Calculated properties

Cs2Zn2Te5 [C2/m], element: Te; r²SCAN, initial state alone; mean initial-state estimate of the Te 3d5/2 binding energy: 571.30 eV; range of the initial-state estimates of Te 3d5/2 over the sites: 1.47 eV